{"compound": "Zr4RhCu", "space_group": "Cmmm", "method": "DFT (PBEsol)", "average DOS within approximately ±0.4 eV of the Fermi level [states/eV per atom]": 0.660}
{"compound": "Ti2Ru3BiSb", "space_group": "R3m", "system": "2 + 2 superlattice", "method": "DFT (r2SCAN)", "calculated energy gap [eV]": 0.53}